{"formula": "Co5Zn2GaB2", "sg": "P4/mbm", "xc": "r2SCAN", "volume-normalized absorption cross section of a small nanosphere in water (400–700 nm) [μm²/μm³]": 20, "volume-normalized absorption cross section of a small nanosphere in water (700–1350 nm) [μm²/μm³]": 6.1}
{"formula": "CuPt2Sn4", "sg": "R-3m", "xc": "r2SCAN", "volume-normalized absorption cross section of a small nanosphere in water (400–700 nm) [μm²/μm³]": 14, "volume-normalized absorption cross section of a small nanosphere in water (700–1350 nm) [μm²/μm³]": 4.1}
{"formula": "AgAu5Zn4", "sg": "P4/mmm", "xc": "r2SCAN", "volume-normalized absorption cross section of a small nanosphere in water (400–700 nm) [μm²/μm³]": 19, "volume-normalized absorption cross section of a small nanosphere in water (700–1350 nm) [μm²/μm³]": 1.1}
{"formula": "AlGaMg3", "sg": "Immm", "xc": "r2SCAN", "volume-normalized absorption cross section of a small nanosphere in water (400–700 nm) [μm²/μm³]": 7.7, "volume-normalized absorption cross section of a small nanosphere in water (700–1350 nm) [μm²/μm³]": 2.4}